According to DFT (r2SCAN), orthorhombic Nb4SiTe4 in Pbam has a density of 5.99 g/cm³, an energy above competing phases of -122 meV/atom, a cohesive energy of 5.11 eV/atom and a states at Fermi level of 0.13 per eV per atom. According to DFT (r2SCAN), monoclinic KNaMg2Si4O10F2 in C2 has a density of 2.90 g/cm³, an energy above competing phases of -30 meV/atom and a cohesive energy of 5.79 eV/atom. According to DFT (r2SCAN), monoclinic InOsO4 in P21/c has a density of 8.64 g/cm³ and a cohesive energy of 5.05 eV/atom. According to r2SCAN+D4, CuPt2Te6 in P-31m has a density of 9.19 g/cm³, an energy above competing phases of 14 meV/atom and a states at Fermi level of 0.40 per eV per atom. At the DFT (r2SCAN) level, monoclinic Ca16NiSi7O32 in Cm shows a density of 3.03 g/cm³ and a cohesive energy of 6.06 eV/atom. According to DFT (r2SCAN), Ba5Zn6 in Cmmm has a density of 4.90 g/cm³, an energy above competing phases of 30 meV/atom, a cohesive energy of 1.90 eV/atom and a states at Fermi level of 0.93 per eV per atom. According to DFT (r2SCAN), Pd2InAl in P4/mmm has a density of 9.30 g/cm³, an energy above competing phases of 14 meV/atom, a cohesive energy of 4.28 eV/atom and a states at Fermi level of 0.31 per eV per atom. At the DFT-PBEsol level, Ti6CN in P-31c shows a density of 4.73 g/cm³, an energy above competing phases of 63 meV/atom and a states at Fermi level of 0.87 per eV per atom.